Hf2TaSnS8 (P3m1), La substituting for Hf (site 2 of 2), 1 in 8
functional: PET-OMAD-S (machine-learned potential)
remark: doubtful: it includes the strain energy of another functional's geometry
energy of substitution: 2.00 eV

3R delafossite YCuO2, W replacing Cu, 1/13 substitution
functional: DFT-PBEsol
energy of substitution: 2.64 eV

Zr2VAl3 (R-3m, No. 166), Si replacing Al, 1/12 substitution
functional: MACE-MPA-0 (machine-learned potential)
energy of substitution: -0.51 eV

chalcopyrite ZnSiP2 (I-42d, No. 122), Hg replacing Zn, 1/10 substitution
functional: DFT-HSE06
remark: doubtful: it includes the strain energy of another functional's geometry
energy of substitution: 1.12 eV

CsNa2F3 (Immm, No. 71), O replacing F (6-fold site), 1/15 substitution
functional: DFT-PBEsol
energy of substitution: 4.24 eV

Y2V2O7 (C2/m), N substituting for O (site 3 of 3), 1 in 21
functional: DFT-HSE06
remark: doubtful: it includes the strain energy of another functional's geometry
energy of substitution: 2.31 eV

TiSn3S6Se2 (C2), Te substituting for Se, 1 in 4
functional: DFT-PBEsol
energy of substitution: 0.52 eV

SrCaPd4Sn2 (P-6m2, No. 187), In replacing Sn, 1/8 substitution
functional: vdW-DF2
remark: doubtful: it includes the strain energy of another functional's geometry
energy of substitution: -0.05 eV

ZrSn3Se8 (P2/m, No. 10), Bi replacing Se (site 1 of 3), 1/16 substitution
functional: rVV10
energy of substitution: 0.54 eV

rhombohedral ScCuO2, Mo replacing Sc, 1/7 substitution
functional: DFT-HSE06
remark: doubtful: it includes the strain energy of another functional's geometry
energy of substitution: 5.30 eV

Co2Al5 (P6_3/mmc, No. 194), Zn replacing Co (6-fold site), 1/8 substitution
functional: PET-OMat-S (machine-learned potential)
energy of substitution: 2.23 eV

Rb3OI (Pm-3m, No. 221), Te replacing I, 1/7 substitution
functional: DFT-HSE06
remark: doubtful: it includes the strain energy of another functional's geometry
energy of substitution: 1.29 eV

Fe3Si (Fm-3m, No. 225), Na replacing Fe (next to 4 Fe and 4 Si), 1/24 substitution
functional: PET-OMat-S (machine-learned potential)
energy of substitution: 3.33 eV

Ag2InGaSe2Te2 (C2, No. 5), Bi replacing Se, 1/8 substitution
functional: DFT-HSE06
energy of substitution: 1.85 eV

MgCr5Se8 (I-4m2, No. 119), Mo replacing Cr (4-fold site), 1/10 substitution
functional: MACE-MPA-0 (machine-learned potential)
energy of substitution: 1.51 eV

Ti3Ni4 (R-3), Be substituting for Ni (14-fold site), 1 in 16
functional: rSCAN
remark: doubtful: it includes the strain energy of another functional's geometry
energy of substitution: 0.42 eV

chalcopyrite CdGeAs2 (I-42d, No. 122), Sb replacing Ge, 1/10 substitution
functional: PET-OMat-S (machine-learned potential)
energy of substitution: 0.69 eV

HgZn3S4 (P-43m, No. 215), Ag replacing Hg, 1/4 substitution
functional: DFT (LDA)
remark: doubtful: it includes the strain energy of another functional's geometry
energy of substitution: 0.90 eV

HfTiInAl (P4mm, No. 99), Nb replacing Hf, 1/8 substitution
functional: SG4
energy of substitution: 0.17 eV

BaZrO3 (I4/mcm), Te substituting for Zr, 1 in 8
functional: DFT-HSE06
remark: doubtful
energy of substitution: 9.12 eV

BeZn3Te4 (P-4m2, No. 115), Sb replacing Te (next to 2 Be and 2 Zn), 1/16 substitution
functional: DFT (LDA)
remark: doubtful: it includes the strain energy of another functional's geometry
energy of substitution: 1.41 eV

CaNi2Zn3 (P6/mmm), Cu substituting for Ni, 1 in 12
functional: DFT-HSE06
energy of substitution: 0.32 eV

Pt2CuAl (Pmmm, No. 47), Li replacing Cu, 1/8 substitution
functional: DFT-PBEsol
energy of substitution: -0.87 eV

ScSb3S6 (P21/m), P substituting for S (site 4 of 6), 1 in 24
functional: r2SCAN-L
remark: doubtful: it includes the strain energy of another functional's geometry
energy of substitution: 2.07 eV

Hg5O4Cl2 (Ibam), S substituting for O, 1 in 16
functional: r2SCAN+D3(BJ)-ATM
energy of substitution: 0.40 eV

Ag2ZnSiTe4 (I-42m, No. 121), Sb replacing Si, 1/5 substitution
functional: DFT-r2SCAN
energy of substitution: 0.67 eV

Ba2LaTaO6 (R-3), Sr substituting for La, 1 in 4
functional: DFT-r2SCAN
energy of substitution: 3.95 eV

Mg3Cd3Se2Te4 (P3m1), V substituting for Cd (site 1 of 3), 1 in 9
functional: DFT-PBEsol
energy of substitution: 1.44 eV

MgNi2Cu3 (P6/mmm, No. 191), Li replacing Mg, 1/6 substitution
functional: DFT-PBEsol
energy of substitution: 0.92 eV

BaPo (Fm-3m, No. 225), Cs replacing Ba, 1/16 substitution
functional: r2SCAN+D3(BJ)-ATM
energy of substitution: 2.92 eV

ZrTe (P-6m2, No. 187), vanadium replacing Zr, 1/18 substitution
functional: BLYP
remark: doubtful: it includes the strain energy of another functional's geometry
energy of substitution: 1.95 eV

InAl4P2As3 (I-4m2), Ti substituting for In, 1 in 5
functional: SevenNet-0 (machine-learned potential)
energy of substitution: -0.58 eV